crystal & space group & system & method & remark & result \\
\hline
the reaction Al(C2H5)3* + RhCl3* → Al(C2H5)3Cl* + RhCl2* on Al/Rh-terminated RhAl(110) & - & - & rev-vdW-DF2 & this method puts whole depositions too far uphill & reaction energy relative to isolated adsorbed species, without coadsorbate interactions -0.31 eV \\
Co_3 cluster supported on a WSe2 monolayer & - & - & r2SCAN+rVV10 & this method missed its lab check; reactions weren't searched for, so a lower one may exist & ΔE (surface-bond-breaking vs lowest-energy intact configuration) -2.95 eV \\
amorphous Al2O3 surface at a coverage of 7.2 OH per nm² & - & N atom (bonded to 2 C and Si) of intact adsorbed SiH2(NMe2)2, coverage 0.90 per nm² & PBEsol ΔSCF on r2SCAN+rVV10 geometries & not checked against measurements; one small patch, and a learned potential made the glass; the surface is metastable, as it has a lower form & core-level N 1s binding-energy shift (relative to N bonded to 2 C and Si in gaseous SiH2(NMe2)2) 0.29 eV \\
clean (100)-oriented TiN surface & - & RuO4 adsorbed on a full inhibitor layer of butylamine (bound by BuNH2 → C4H10N* + ½ H2; 5.6 per nm²), 1.78 nm² cell, gas at 10 Pa & transition-state theory on r2SCAN+rVV10 & not checked against measurements; with estimated vibrations & common logarithm of the fraction of sites occupied by the intact molecule at equilibrium at 250 °C, disregarding reactions 0.0 \\
two H at a single O vacancy site in amorphous In Ga Zn oxide with In, Ga and Zn in the atomic ratio 1:3:6 & - & mean over sites & HSE06 + transition-state theory with r2SCAN prefactors & a learned potential made the glass; not checked against measurements & log10(k/s⁻¹) of the lowest-barrier metal-to-metal H hop at 100 °C, q = 0 2.7; log10(k/s⁻¹) of the lowest-barrier metal-to-metal H hop at 250 °C, q = 0 5.7; log10(k/s⁻¹) of the lowest-barrier metal-to-metal H hop at 400 °C, q = 0 7.4 \\
amorphous SiO2 & - & reaction Si-O + HBr → Si-Br + H-O of one molecule with one Si-O bond, at one 1.63 Å bond picked for a low transition state, with the attacked Si bonded to 4 O, and the leaving O to 2 Si at an angle of 122° to the bond, in the product & r2SCAN+rVV10 & a learned potential made the glass & net charge on the attacked Si by Bader partitioning 3.13 e; leaving O Bader charge -1.47 e; net atomic charge of the molecule's Br from Bader analysis -0.67 e; AIM charge on the hydrogen atom being transferred 0.66 e \\
gaseous TiOBr⁻ & - & triplet, anion of: bromooxotitanium & r2SCAN-D4//ωB97X-D3(BJ) & the singlet is spin-contaminated, so the true gap is probably about twice this & singlet energy relative to the triplet (without ZPE) 0.22 eV \\
CH3NCH on Ru(0001) & - & - & RPBE//rev-vdW-DF2 & the same calculation in rev-vdW-DF2 missed its lab check & E_f [CH4(g)/NH3(g)/H2(g) reference] 2.45 eV \\
gas-phase dissociation Si(OH)(OtBu)2 → Si(OtBu)2 + OH & - & - & PBE0-D3(BJ)//ωB97X-D3(BJ) & not checked against measurements & energy required to break the bond at T = 0 K 3.48 eV \\
free-standing defect-free graphene with one Cu adatom, at 6% biaxial tensile strain & - & - & RPBE on r2SCAN+rVV10 geometries & the same calculation in r2SCAN+rVV10 missed its lab check & E_b at the lowest-energy site, relative to the free atom (positive = bound) 0.15 eV; energy of the transition state for crossing the sheet, with the free atom as zero 5.02 eV \\
AsGa & - & O at the As position adjacent to Si at the Ga position, charge 0, atom: O with 1 Si at 1.62 Å and 1 Ga at 1.97 Å, part of the defect & r2SCAN meta-GGA & - & net Bader charge on O in the ground state -1.48 e \\
Si2V & P6222 & vanadium self-interstitial & RPBE + transition-state theory with r2SCAN vibrations & the same calculation in r2SCAN missed its lab check on diffusion in compounds & log₁₀ of the defect's own diffusivity parallel to c (cm²/s, not multiplied by defect concentration) at 300 °C -11.8 \\
aluminum- and silicon-doped Pca2_1 Hf0.5Zr0.5O2 with the two dopants on 6.25% and 3.12% of the cation sites respectively and 1.56% of the O sites vacant for charge compensation & - & stress-free, one quasi-random Zr15Hf14Al2SiO63 cell & r2SCAN+rVV10 & not checked against measurements; the polar phase is strongly distorted; uncertain, as one strain is very soft & bulk modulus (Voigt–Reuss–Hill average) 197 GPa; G_VRH 77 GPa \\
polar orthorhombic (Pca21) HfO2 with Ti on 18.8% of the cation sites & - & stress-free, one quasi-random Hf26Ti6O64 cell, uniform polarization reversal with oxygen crossing the cation planes, through Pbcm & DFT-LDA & the same calculation in r2SCAN+rVV10 missed its lab check; real films switch at far lower fields & intrinsic E_c from the steepest slope of the path (forward) 15.7 MV/cm; backward intrinsic coercive field (maximum-slope estimate from the switching path) 15.4 MV/cm \\
Al2La & Fd-3m & La vacancy & r2SCAN + dilute-defect thermodynamics with r2SCAN vibrations & this method missed its lab check on diffusion in compounds & log₁₀ of the thermal-equilibrium defect concentration per lattice site at 400 °C at exact stoichiometry -10.7; base-10 logarithm of the equilibrium number of defects per lattice site at 400 °C in off-stoichiometric material with 0.2 at.% excess aluminum -4.6; base-10 logarithm of the equilibrium number of defects per lattice site at 400 °C in off-stoichiometric material with 0.2 at.% excess lanthanum -19.0 \\
amorphous InGaZnO4 of low density (5.24 g/cm³) & - & O atom (bonded to 2 Ga and 1 Zn; 2.81 Å from the defect) at an O vacancy holding one H (charge -1; as H on metal; the missing O was bonded to 2 Ga and 1 Zn; nearest metals Ga at 2.0 Å, Ga at 2.2 Å, In at 2.6 Å, Zn at 2.6 Å and Ga at 3.3 Å) & LAK on r2SCAN geometries & such values missed their lab check; a learned potential made the glass; it may ionize in a larger cell; metals trap two of the electrons, and in HSE06 such forms are almost never as stable as charge +1 & ¹⁷O quadrupolar coupling constant C_Q 5.20 MHz \\
Lu3Cu4Si4 & Immm & r2SCAN structure, axes a < b < c & r2SCAN meta-GGA & - & areal ballistic conductance for transport normal to the (001) plane 0.194 ×10¹⁵ S/m²; areal ballistic conductance for transport normal to the (100) plane 0.326 ×10¹⁵ S/m²; areal ballistic conductance for transport normal to the (010) plane 0.243 ×10¹⁵ S/m²; areal ballistic conductance for transport normal to the (110) plane 0.323 ×10¹⁵ S/m²; areal ballistic conductance for transport normal to the (101) plane 0.318 ×10¹⁵ S/m²; areal ballistic conductance for transport normal to the (011) plane 0.246 ×10¹⁵ S/m² \\
CaNi2P2 & I4/mmm & r2SCAN structure & r2SCAN + Boltzmann transport with a constant mean free path & this method missed its lab check; the bands' parts of the mean Hall coefficient nearly cancel, so unequal scattering could change even its sign & apparent charge-carrier density from the modulus of the mean Hall constant at 295 K 23.6 ×10²² cm⁻³; 295 K Hall mobility per nm of MFP 0.216 cm²/(V s) \\
gaseous Zr(MeCp) & - & name: (methylcyclopentadienyl)zirconium & PBE0-D3(BJ)//ωB97X-D3(BJ) & the doublet is spin-contaminated, so the true gap may differ much; a ground state's spin is unsure & E_el(doublet) − E_el(quartet) 0.24 eV \\
aqueous cleavage of the B-N bond of B(OH)2-NHBH2 (a cluster model of boron nitride) by OH⁻ & - & 3 further explicit waters, etchant at 1 mol/L, associative path & r2SCAN-D4/SMD//B3LYP-D4 & this method missed its lab check & ΔG of the reactant complex vs. separated reactants (25 °C) 0.6 kJ mol⁻¹; Gibbs energy of activation for TS1 measured from the separated reactants (B-O formation and H transfer, 25 °C) 40.0 kJ mol⁻¹; Gibbs energy of the addition intermediate at 25 °C measured from the isolated reactants -4.7 kJ mol⁻¹; Gibbs energy of the B–N cleavage/H-transfer transition state TS2 at 25 °C relative to the reactants at infinite separation 65.5 kJ mol⁻¹; relative Gibbs energy of the post-reaction complex (25 °C, separated reactants as zero) -38.7 kJ mol⁻¹ \\
hydroxylated monoclinic HfO2(-111), with 2.3 terminal OH and 2.3 bridging OH per nm² & - & band of the antisymmetric C-H stretch of CH2 bonded to C and Zn (one mode per cell) at the reacting site after the step O-H* + ZnEt2 → O-ZnEt* + C2H6, 1.3 nm² cell & rev-vdW-DF2 & not checked against measurements; the product may have lower forms & integrated IR absorption intensity per cell, polarised along the surface normal 0.1 km/mol \\
zinc-blende InP & F-43m & Pt on In's site & HSE06 hybrid DFT & - & d_NN(Pt–P) at q = -2 2.34 Å; Pt displacement from the ideal lattice site, charge state -2 0.03 Å \\
prereaction complex for MoCl5(g) + SiH(NH2)3(g) → MoHCl4(g) + SiCl(NH2)3(g) & - & doublet; second reactant: a molecular model of a hydride on nitride; surface modeled: silicon nitride & ωB97M-V//ωB97X-D3(BJ) & not checked against measurements & H_rel (298 K, separated reactants as zero) -105.2 kJ mol⁻¹ \\
the gas-phase dissociative electron attachment e⁻ + Mo(EtCp)H2 → MoH2⁻ + EtCp & - & - & B2GP-PLYP-D3(BJ)//ωB97X-D3(BJ) & not checked against measurements & E_th (thermochemical, 0 K) 2.74 eV \\